molybdenum disilicide (I4/mmm), decohesion at a (001) layer of iridium atoms substituting for molybdenum, C11b-type structure, Ir coverage 2.44 nm⁻² (1 per 4 in-plane primitive cells), neutral supercell, cut across a 1.33 Å interplanar gap, both faces Si-terminated / r2SCAN / traction at a rigid opening displacement of 2.2 Å: 4.42 GPa
boron arsenide (F4̄3m), cleavage fracture on (110) planes, boron and arsenic in the top layer of each fracture surface, split between planes spaced 1.69 Å apart / r2SCAN / traction at a rigid opening displacement of 1.4 Å: 18.9 GPa / traction at a rigid opening displacement of 1.9 Å: 7.70 GPa / traction at a rigid opening displacement of 2.6 Å: 2.11 GPa / traction at a rigid opening displacement of 3.6 Å: 0.37 GPa
silica (P4₂/mnm), cleavage fracture on (100) planes, tetragonal rutile structure, split between adjacent oxygen planes spaced 0.47 Å apart / r2SCAN / traction at a rigid opening displacement of 1.4 Å: 12.1 GPa / traction at a rigid opening displacement of 1.9 Å: 5.29 GPa / traction at a rigid opening displacement of 2.6 Å: 1.95 GPa / traction at a rigid opening displacement of 3.6 Å: 0.48 GPa
copper (Fm3̄m), decohesion at a (100) layer of magnesium atoms substituting for copper, 3.92 Mg atoms/nm² (1 per 4 primitive surface cells), charge-neutral supercell, cleaved between atomic layers 1.79 Å apart / r2SCAN / traction at a rigid opening displacement of 2.2 Å: 4.61 GPa
iridium monosilicide (Pnma), cleavage fracture on (101) planes, structure type: MnP, cell edges: b < a < c, plane spacing at cut: 0.98 Å, termination: Si (both sides) / r2SCAN / traction at a rigid opening displacement of 0.15 Å: 21.7 GPa / traction at a rigid opening displacement of 0.3 Å: 32.4 GPa / traction at a rigid opening displacement of 0.45 Å: 36.3 GPa / traction at a rigid opening displacement of 0.51 Å: 36.6 GPa / traction at a rigid opening displacement of 0.6 Å: 36.1 GPa / traction at a rigid opening displacement of 0.8 Å: 32.5 GPa
molybdenum (Im3̄m), decohesion at a (100) layer of tungsten atoms substituting for molybdenum, 2.52 W atoms/nm² (1 per 4 primitive surface cells), charge-neutral supercell, cleaved between atomic layers 1.58 Å apart / r2SCAN (remark: r2SCAN probably overstates the clean faces' magnetism) / traction at a rigid opening displacement of 0.25 Å: 32.0 GPa / traction at a rigid opening displacement of 0.45 Å: 42.1 GPa / traction at a rigid opening displacement of 0.65 Å: 44.3 GPa / traction at a rigid opening displacement of 0.9 Å: 41.7 GPa / traction at a rigid opening displacement of 1.4 Å: 30.2 GPa / traction at a rigid opening displacement of 2.2 Å: 12.8 GPa
CuAu (P4/mmm), cleavage fracture on (110) planes, L1_0 structure, cleaved between layers 1.42 Å apart into Cu- and Au-terminated surfaces / r2SCAN / traction at a rigid opening displacement of 1.05 Å: 14.9 GPa / traction at a rigid opening displacement of 1.4 Å: 11.4 GPa / traction at a rigid opening displacement of 1.9 Å: 7.05 GPa / traction at a rigid opening displacement of 2.6 Å: 3.16 GPa / traction at a rigid opening displacement of 3.6 Å: 0.83 GPa
V (Im-3m), cleavage on the (100) plane, cut between atomic planes 1.49 Å apart / r2SCAN (remark: r2SCAN probably overstates the clean faces' magnetism) / traction at a rigid opening displacement of 0.15 Å: 13.8 GPa / traction at a rigid opening displacement of 0.3 Å: 23.4 GPa / traction at a rigid opening displacement of 0.45 Å: 26.3 GPa / traction at a rigid opening displacement of 0.6 Å: 25.5 GPa / traction at a rigid opening displacement of 0.8 Å: 26.4 GPa / traction at a rigid opening displacement of 0.84 Å: 26.3 GPa
zinc oxide (P6₃mc), cleavage fracture on (0001) planes, wurtzite, cleaved between planes 1.98 Å apart, Zn-terminated on one face and O-terminated on the other / r2SCAN / traction at a rigid opening displacement of 0.15 Å: 18.5 GPa / traction at a rigid opening displacement of 0.3 Å: 26.6 GPa / traction at a rigid opening displacement of 0.45 Å: 29.3 GPa / traction at a rigid opening displacement of 0.6 Å: 28.5 GPa / traction at a rigid opening displacement of 0.8 Å: 25.5 GPa / traction at a rigid opening displacement of 1.05 Å: 20.0 GPa
strontium titanate (Pm3̄m), cleavage fracture on (110) planes, cubic perovskite structure, cleavage dividing the atoms of one atomic plane between the two halves, O-terminated on both surfaces / r2SCAN (remark: in r2SCAN the structure is unstable, or nearly so, even before it's strained; this cut was chosen for its relaxed work, and a flat one may break fewer bonds) / traction at a rigid opening displacement of 1.05 Å: 24.6 GPa / traction at a rigid opening displacement of 1.4 Å: 17.3 GPa / traction at a rigid opening displacement of 1.9 Å: 9.20 GPa / traction at a rigid opening displacement of 2.6 Å: 3.55 GPa / traction at a rigid opening displacement of 3.6 Å: 0.98 GPa
titanium trialuminide (I4/mmm), cleavage fracture on (100) planes, D0₂₂ structure, cleaved between planes 1.91 Å apart, both faces terminated by Ti and Al / r2SCAN (remark: r2SCAN probably overstates the clean faces' magnetism) / traction at a rigid opening displacement of 0.15 Å: 11.4 GPa / traction at a rigid opening displacement of 0.3 Å: 19.1 GPa / traction at a rigid opening displacement of 0.45 Å: 23.5 GPa / traction at a rigid opening displacement of 0.6 Å: 25.5 GPa / traction at a rigid opening displacement of 0.67 Å: 25.7 GPa / traction at a rigid opening displacement of 0.8 Å: 25.2 GPa